a RuPdGa2(110) slab (P4/mmm) (d_slab = 8.6 Å) was studied in HSEsol (remark: doubtful), where its electron work function equals 4.9 eV.
Within r2SCAN+rVV10, a sheet of AcPtI is found to have a computed maximum bandgap in the neighbourhood of the Fermi energy of 1.044 eV and a computed energy separation between the highest filled and lowest empty states of 1.044 eV.